DFT results

Formula & Symmetry & Functional & Density [g/cm³] & Energy above competing phases [meV/atom] & Cohesive energy [eV/atom] \\
\hline
BeCN2 & Pna21 & DFT-r2SCAN & 3.32 & 66 & 5.72 \\